Simulation summary

- dissociation of C2H5F into CH3CHF and H in the gas phase, parent molecule: fluoroethane: ωB97M-V//ωB97X-D3(BJ) (remark: not checked against measurements) bond dissociation energy at 0 K 4.18 eV
- gas-phase AlCl2(NSi2H6) fragmentation yielding AlCl2 and NSi2H6: B2GP-PLYP-D3(BJ)//ωB97X-D3(BJ) (remark: not checked against measurements) bond dissociation energy at 0 K 4.87 eV
- gas-phase dissociation BBr3(thf) → BBr2(thf) + Br, thf: tetrahydrofuran: PBE0-D3(BJ)//ωB97X-D3(BJ) (remark: not checked against measurements) bond dissociation energy at 0 K 4.06 eV
- gas-phase dissociation Hf(MeCp)Me → Hf(MeCp) + CH3: PBE0-D3(BJ)//ωB97X-D3(BJ) (remark: not checked against measurements) bond dissociation energy at 0 K 3.06 eV
- reaction BiI(g) → Bi(g) + I(g): CCSD(T)//ωB97X-D3(BJ) (remark: not checked against measurements) bond dissociation energy at 0 K 1.93 eV
- the gas-phase dissociation GeH2Et2 → GeHEt2 + H: r2SCAN-D4//ωB97X-D3(BJ) (remark: not checked against measurements) bond dissociation energy at 0 K 3.48 eV
- gas-phase dissociation GaMe2(SiH3) → GaMe2 + SiH3: CCSD(T)//ωB97X-D3(BJ) (remark: not checked against measurements) bond dissociation energy at 0 K 2.98 eV
- the gas-phase dissociation ZrF4(PMe3) → ZrF4 + PMe3: B2GP-PLYP-D3(BJ)//ωB97X-D3(BJ) (remark: not checked against measurements) bond dissociation energy at 0 K 0.96 eV